Simulation summary

β-Si3N4 (0001) slab, Si-H coverage 6.0 nm⁻² and NH coverage 6.0 nm⁻², etch step (*N)2(*NH)SiH + HF(g) + H2O(g) → (*N)(*NH)SiHF + *NH + H2O(g) (HF breaking the Si-N back bond (to *N), with H2O as the proton's relay), 1.50 nm² cell by HSE06-D3(BJ)//r²SCAN+rVV10 => calculated gap of the thin slab with its surface states (before the step) 4.92 eV, highest occupied level of the slab (before the step, relative to vacuum) -5.74 eV, lowest unoccupied level of the slab (before the step, relative to vacuum) -0.82 eV, calculated gap of the thin slab with its surface states (after the step, with any gaseous product gone) 4.95 eV, highest occupied level of the slab (after the step, with any gaseous product gone, relative to vacuum) -5.80 eV, lowest unoccupied level of the slab (after the step, with any gaseous product gone, relative to vacuum) -0.86 eV